SnGeSiN₄ (Pm, No. 6), -1% [100] uniaxial strain by PBE+D3(BJ) -> mean electron mass 0.30 electron masses
TiSiS4 (P-4m2) by r2SCAN+rVV10 -> mean electron mass 1.82 electron masses
Cu2GeO2 (C2/c) by PBE -> volume 13 Å³ per atom
MnMg₄O₅ (I4/mmm, No. 139), +2% isotropic strain within the (001) plane by MACE-MPA-0 (machine-learned potential) -> energy relative to the unstrained cell 5.870 meV/atom, mean in-plane stress, positive in tension 4.463 GPa